We ran DD-r²SCANH with spin-orbit coupling on LiInS2 in Pna21 and found that its theoretical band gap is 4.04 eV. Measurements on it find a band gap of 3.6 eV.

We ran DFT-HSE06 on BeCdGe2As4 in I-42m, #121 and found that its theoretical band gap is 0.21 eV.

When LiGe3SbTe5 in R3m, #160 is calculated with DFT-HSE06, the theoretical band gap is 1.01 eV.

When RbSnIO6 in P6322 is calculated with DFT-r2SCAN, the theoretical band gap is 3.12 eV.